We ran r2SCAN+SOC on Ta substituting for Sc (4-fold site) in Sc5Si2Sb in Fmmm (1 in 20) and found that its DOS near EF (about ±0.4 eV) is 1.076 states/eV per atom.
When the Ge_As defect (site 2 of 2) in trigonal AsB3N2 in P3m1 (substituted fraction x = 1/8) is calculated with GAM, the DOS near EF (about ±0.4 eV) is 0.078 states/eV per atom.
When the Mn_Ti defect in orthorhombic GaNb6Ti in Amm2 (substituted fraction x = 1/4) is calculated with r²SCAN, the DOS near EF (about ±0.4 eV) is 0.976 states/eV per atom.
When monoclinic PdPt5Se12 in C2/m is calculated with HSE06+D3(BJ), the DOS near EF (about ±0.4 eV) is 0.104 states/eV per atom.
We ran MS1 on Mo substituting for Ir in fcc Ir in Fm-3m (1 in 27) and found that its DOS near EF (about ±0.4 eV) is 0.786 states/eV per atom.
We ran r²SCAN on monoclinic As2BiSbY4 in P2/m and found that its DOS near EF (about ±0.4 eV) is 0.133 states/eV per atom.
We ran vdW-DF2 on a neutral N vacancy in HfZrN2 in Pmmn (32-atom cell) and found that its DOS near EF (about ±0.4 eV) is 0.314 states/eV per atom.
When a neutral V-on-Nb antisite in Nb2V5Mo5 in C2/m (36-atom cell) is calculated with r2SCAN+SOC, the DOS near EF (about ±0.4 eV) is 0.912 states/eV per atom.